Li–Li pair (neutral atoms, isolated), ΔE = E$_{pair}$ − ΣE_atom, lowest electronic state identified by scalar-relativistic MP2 (remark: not checked against measurements) -> two-body interaction energy at 0.25 Å separation 203.7 eV, two-body interaction energy at 0.3 Å separation 148.2 eV, two-body interaction energy at 0.35 Å separation 110.1 eV, two-body interaction energy at 0.4 Å separation 82.89 eV, two-body interaction energy at 0.45 Å separation 62.99 eV, two-body interaction energy at 0.5 Å separation 48.31 eV
aluminium in Fm-3m, no. 225, F-O complex (off-center substitutional F at the Al site, interstitial O), 108-site cell, d(F–O) = 2.66 Å, 1 host neighbor in common, CN(F–Al) = 3, CN(O–Al) = 4 by PBEsol on rescaled r²SCAN geometries (remark: not checked against measurements; takes r2SCAN's k-mesh correction, which is too large for this functional; may include binding to the vacancy beside F; the interaction reaches far, so further shells and periodic images may matter) -> E$_b$ (positive if bound) 0.237 eV
α-cristobalite SiO2(101) with 4.9 single silanols per nm², Hf atom (in H5HfO3Si; bonded to 3 O, and to 2 O of the surface) of the adsorbed product of the step Hf-O-H* + SiH3(NiPr2) → Hf-O-SiH3* + HNiPr2 (earlier: HfCl4 binds at O-H and loses Cl as HCl, then H2O replaces the grafted group's Cl with OH, releasing HCl (three times)), coverage 0.61 per nm² by PBEsol ΔSCF on r²SCAN+rVV10 geometries (remark: not checked against measurements; the product may have lower forms; less sure for a transition metal in a compound) -> Hf 4f7/2 chemical shift referenced to the hafnium atom bonded to 4 Cl in the free HfCl$_4$ molecule -1.49 eV
monoclinic ZrO2 in P21/c, Re on Zr's site, net spin 1 μB at charge +2 and 2 μB at charge +1 by HISS (remark: such values missed their lab check) -> emission bandwidth at 0 K for electron capture by a center of charge +2 0.59 eV
SiH$_4$/hexagonal La$_2$O$_3$(0001) (clean), molecularly adsorbed at 0.83 per nm² by RPA@PBEsol//r²SCAN+rVV10 (remark: not checked against measurements) -> energy of adsorption, negative when adsorption is favorable -0.37 eV
zinc blende Si$_{0.5}$Ge$_{0.5}$, Ge vacancy (V$_\text{Ge}$), an ordered alloy, charge -3, spin 1/2, about C2v symmetry, nucleus: Si with 4 Ge at 2.41 to 2.46 Å, 4.39 Å from the atom with the most spin, mean of 2 alike by hybrid DFT (HSE06) (remark: a lower, rearranged state exists; the state is in doubt; the isotropic part lacks core polarization) -> isotropic ²⁹Si hyperfine parameter A$_{iso}$ -40.7 MHz, axial component b of the ²⁹Si hyperfine tensor (A∥ = a + 2b) -5.09 MHz
(2×1)-reconstructed Si(100) surface with each dimer atom capped by a single F, etch step (*Si)2(*SiF)SiF + MeOH(g) → (*Si)2(*SiF)Si(OCH3) + HF(g) (MeOH replacing F), simulation cell of 1.18 nm² by rev-vdW-DF2//r²SCAN+rVV10 (remark: r2SCAN+rVV10 missed its lab check on barriers) -> activation energy E$_a$ with respect to the adsorbed reactant state 0.71 eV, E(TS) − E(separated reactants) 0.20 eV, reverse barrier from the adsorbed products 0.64 eV, overall energy barrier (largest increase from any state to a subsequent one, including desorption) 0.71 eV
reaction HO$_2$⁺(g) → OH⁺(g) + O(g), parent molecule: hydroperoxyl radical by ωB97M-V//ωB97X-D3(BJ) (remark: not checked against measurements) -> E$_{diss}$ at 0 K 4.62 eV
amorphous In-Ga-Zn-O (In:Ga:Zn = 3:1:2), O atom (bonded to 2 In and 1 Ga at 1.85 to 2.22 Å), sample 7, generated by quenching, no defect introduced by LAK on r²SCAN geometries (remark: such values missed their lab check; a learned potential made the glass) -> oxygen-17 quadrupolar coupling C_Q 4.48 MHz
the reaction CH3NCH2* → CH2NCH2* + H* on Mo/N-terminated β-Mo2N(001) by harmonic transition-state theory on r²SCAN+rVV10//rev-vdW-DF2 (remark: the same calculation in rev-vdW-DF2 missed its lab check on barriers; the program warned about an electronic state) -> log10(k$_{rev}$/s⁻¹) at 300 °C, per site at unit coverages 5.6
Ir-on-Ir(111) thermal ALD (pulse order: Ir(Me-amd)(CO)$_2$, O$_2$, NH$_3$), doses: 10 Pa for 2 s then 100 Pa for 10 s then 100 Pa for 10 s, with 5 s purges, Me-amd: N,N'-dimethylacetamidinate by a mean-field microkinetic model on rev-vdW-DF2 (worse than guessing on published processes) (remark: this model missed its lab check; the model has no sink for the precursor's carbon, so any that stays limits growth; no growth of Ir, with solid C favoured; that may be false, as this functional puts deposition too far uphill; not yet steady) -> net Ir GPC at 100 °C 0.12 atoms/nm²
amorphous InGaZnO4, O atom (bonded to 3 In and 1 Zn at 1.97 to 2.21 Å), defect-free, quenched sample 3 by DFT (r2SCAN) (remark: such values missed their lab check; a learned potential made the glass) -> oxygen-17 quadrupolar coupling C_Q 3.08 MHz, quadrupolar asymmetry 0.68
Mo (110), bare, reaction MoO2Cl2 → MoO2Cl* + Cl* at a full inhibitor layer of 2,2,6,6-tetramethyl-3,5-heptanedione (enol) (bound by Hthd → C11H19O2* + ½ H2; 1.3 per nm²), less one molecule per cell,, A = 1.54 nm² per cell by r²SCAN+rVV10 (remark: not checked against measurements) -> adsorbed-product state energy with respect to the isolated reactants -5.58 eV
polar orthorhombic (Pca21) Hf$_{0.5}$Zr$_{0.5}$O$_2$ with Ti on 6.25% of the cation sites, film constrained in plane to the (001) net of the polar phase, biaxially strained by -1%, own lowest-energy orientation, alloy modeled by one Hf$_{15}$Zr$_{15}$Ti$_2$O$_{64}$ SQS by r²SCAN+rVV10 (remark: not checked against measurements) -> pseudocubic lattice parameter, shortest axis 4.968 Å, median of the three pseudocubic lattice parameters 5.080 Å, length of the longest pseudocubic cell edge 5.190 Å
Al-doped polar orthorhombic (Pca2_1) HfO$_2$ with Al on 6.25% of cation sites, compensating vacancies on 1.56% and uncompensated vacancies on 1.56% of the O sites, zero stress, single Hf$_{30}$Al$_2$O$_{62}$ SQS, lowest-energy unconstrained switching path found, 32 f.u. reversed by DFT (PBEsol) (remark: not checked against measurements; the saddle is unconfirmed; a path that begins at a vacancy wasn't tried) -> energy barrier for polarization reversal 59.2 meV per formula unit
amorphous In-Zn oxide (In:Zn = 5:1), In atom (neighbours O at 2.10, 2.15, 2.16, 2.26 and 2.50 Å; H at 2.10 Å; nearest metal Zn at 3.22 Å; 2.1 Å from the defect) at an O vacancy holding two H (charge +1; as two H on metals; the missing O was bonded to 4 In and 1 Zn; nearest metals Zn at 1.9 Å, In at 2.4 Å, In at 2.6 Å, In at 2.8 Å and In at 2.8 Å) by HSE06 on r²SCAN geometries (remark: a learned potential made the glass; the structure isn't a minimum in HSE06; this form is never the stable one in HSE06) -> s-orbital spin population in the atom's PAW sphere -0.006 electrons, p spin population ρ$_p$ inside the atom's PAW sphere 0.005 electrons, d spin density integrated over the atom's PAW sphere 0.014 electrons
w-Al$_{0.75}$Sc$_{0.25}$N:(Zn,O) with Zn substituting 8.33% of cations and O substituting 8.33% of anions, fully relaxed, single Al$_{32}$Sc$_{12}$Zn$_4$N$_{44}$O$_4$ SQS by DFT (LDA) (remark: not checked against measurements) -> a 3.207 Å, c lattice parameter 4.959 Å
isolated Na⁰–Co⁰ atom pair, ΔE = E$_{pair}$ − ΣE_atom, lowest electronic state identified by scalar-relativistic ωB97M-V (remark: not checked against measurements) -> two-body interaction energy at 1.6 Å separation 3.316 eV, two-body interaction energy at 1.8 Å separation 1.153 eV, two-body interaction energy at 2 Å separation 0.033 eV, two-body interaction energy at 2.2 Å separation -0.553 eV
isolated Zr⁰–Cd⁰ atom pair, ΔE = E$_{pair}$ − ΣE_atom, lowest electronic state identified by scalar-relativistic Hartree-Fock (remark: not checked against measurements) -> two-body interaction energy at 2.2 Å separation 3.069 eV, two-body interaction energy at 2.4 Å separation 1.506 eV, two-body interaction energy at 2.6 Å separation 0.699 eV, two-body interaction energy at 2.8 Å separation 0.302 eV
Al(CH$_3$)F$_2$/CoAl(110) with mixed Al/Co termination by detailed balance with unit sticking on rev-vdW-DF2 (remark: this method missed its lab check on binding energies; some starts fell apart, so it may be short-lived) -> log10(k$_d$/s⁻¹) for desorption at 200 °C 0.4, log10(k$_d$/s⁻¹) for desorption at 300 °C 3.4, log10(k$_d$/s⁻¹) for desorption at 400 °C 5.4
hydroxylated anatase TiO$_2$ (001) surface, 4.7 terminal OH nm⁻², etch step *Ti + *OH + HBr(g) → *Ti-Br + H2O(g) (HBr turning OH into H2O), surface area of 1.28 nm² per cell by r²SCAN+rVV10 (remark: the saddle covers only a later part of the step) -> zero-point energy correction to the activation barrier, measured from the initial state of the path 0.06 eV, zero-point vibrational energy correction to the TS energy, with separated reactants as the zero of energy 0.11 eV
Ru (0001), bare, bis(ethylcyclopentadienyl)ruthenium adsorbed on a full inhibitor layer of 1,2,4-triazole (bound by triazole → C2H3N3*; 3.8 per nm²), A = 1.57 nm² per cell by transition-state theory on optB88-vdW//r²SCAN+rVV10 (remark: not checked against measurements; with estimated vibrations) -> activation energy for molecular desorption from the Arrhenius equation at 250 °C 0.85 eV, 150 °C rate constant for desorption as the intact molecule, as log10(k/s⁻¹) 8.1, 250 °C rate constant for desorption as the intact molecule, as log10(k/s⁻¹) 10.1, 350 °C rate constant for desorption as the intact molecule, as log10(k/s⁻¹) 11.4
RuCp2 adsorbed on Co(0001), with a full layer of H in fcc hollows, molecularly adsorbed at 1.19 per nm² by r²SCAN+rVV10 -> minimum nonbonded H(ads)···Co(surf) distance 2.99 Å
Rh on W's site in amorphous W50Si20N30, mean over sites by DFT (r2SCAN) (remark: not checked against measurements; a learned potential made the glass; sites were chosen for an easy hop of the host's atom) -> impurity–vacancy binding energy with a neighboring V_W (positive values mean attraction) 0.35 eV, Q − Q$_{self}$ for the vacancy hop, with W as the self-diffusing atom (barrier difference less binding) -0.95 eV
In-Zn-O in the amorphous phase (In:Zn at. ratio 1:1), In atom (with a share of the trapped electrons; neighbours O at 2.09, 2.12 and 2.34 Å; nearest metal Zn at 2.95 Å; 3.65 Å from the defect) at interstitial H (charge -1; as a hydroxyl; nearest metals Zn at 2.7 Å, In at 2.7 Å, In at 2.8 Å, Zn at 2.8 Å and In at 3.0 Å) by DFT (r2SCAN) (remark: a learned potential made the glass; it may ionize in a larger cell; metals trap two of the electrons, and in HSE06 such forms are almost never as stable as charge +1; includes a lasting rearrangement of the glass) -> excess s-electron population in the atomic sphere over that of the same atom in the absence of the defect 0.21
gas-phase dissociation TiCl3(OEt)⁺ → TiCl2(OEt) + Cl⁺ by ωB97M-V//ωB97X-D3(BJ) (remark: not checked against measurements; the ion is at best metastable) -> E$_{diss}$ at 0 K 6.43 eV
an isolated pair of neutral B and As atoms, lowest electronic state found, classical scattering by the repulsive part of the potential, by centre-of-mass energy by scalar-relativistic CCSD(T) (remark: not checked against measurements) -> σ$_{MT}$(E = 100 eV) 2.12 Å², σ$_{MT}$(E = 300 eV) 1.13 Å², σ$_{MT}$(E = 1000 eV) 0.517 Å², σ$_{MT}$(E = 3000 eV) 0.206 Å²
reaction VOCl$_3$(g) + Si$_2$H$_6$(g) → VO(SiH$_3$)Cl$_2$(g) + SiH$_3$Cl(g) by PW6B95-D3(BJ)//ωB97X-D3(BJ) (remark: not checked against measurements; a species has a lower, rearranged form) -> reaction enthalpy ΔH$_r$ (298 K) 12.0 kJ mol⁻¹
one Cu atom on suspended graphene containing a single C vacancy, adsorption site, 71-atom periodic sheet by r²SCAN+rVV10 -> work function on the side with the atom 4.10 eV
La,Ga-codoped m-ZrO$_2$ (P21/c), 6.25% La and 6.25% Ga per cation site, compensating V_O on 3.12% of O sites, fully relaxed, single Zr$_{28}$La$_2$Ga$_2$O$_{62}$ SQS by hybrid DFT (HSE06) -> average clamped static dielectric constant 20.4, smallest principal component of the clamped static dielectric tensor 17.5, intermediate principal static dielectric constant at constant strain 20.9, maximum principal value of the clamped static dielectric tensor (constant strain) 22.9
Al(CH$_3$CH(CH$_2$)CH$_3$)2(Cp)* → Al(CH$_3$CH(CH$_2$)CH$_3$)(Cp)* + CH$_3$CH(CH$_2$)CH$_3$* on the Al/Ir-terminated IrAl(110) surface by rev-vdW-DF2 (remark: this method puts whole depositions too far uphill) -> reaction energy E$_{rxn}$, non-interacting separate adsorbates -0.40 eV
SiF(NH$_2$)$_2$⁻ + F dissociation channel of electron attachment to an isolated SiF$_2$(NH$_2$)$_2$ molecule by r²SCAN-D4//ωB97X-D3(BJ) (remark: not checked against measurements) -> minimum energy thermochemically required for the reaction at 0 K 5.99 eV